Computed values

crystal & theory & remark & upper-limit estimate of log10(k$_∞$ / s⁻¹) at T = 200 °C & upper-limit estimate of log10(k$_∞$ / s⁻¹) at T = 300 °C & upper-limit estimate of log10(k$_∞$ / s⁻¹) at T = 400 °C \\
\hline
gas-phase reaction InH2(OEt) → InH2 + OEt & a collision-limit estimate on PBE0-D3(BJ) & not checked against measurements & -15.5 & -9.6 & -5.5 \\